First-principles data

Within DFT (r2SCAN), diffusion of the Al vacancy along the Σ5 (310)[001] symmetric tilt grain boundary in θ-CuAl2 (remark: not checked against measurements) is found to have a defect formation energy at the boundary minus that of the same defect in bulk CuAl2 of -0.83 eV.

diffusion of the Al self-interstitial along the metastable form of the coincidence interface of Al-terminated θ-CuAl2(001) with Ta-terminated WC-type TaN(0001) (matched at 3:15 surface cells, rotated by 15°, TaN strained by 0.1% and -3.7%) was studied in DFT (PBEsol) (remark: the same calculation in r2SCAN missed its lab check; an idealized interface; the defect's lowest form includes an antisite, and might come apart; the clean interface may be only metastable), where its defect formation energy at the boundary minus that of the same defect in bulk CuAl2 equals -1.77 eV.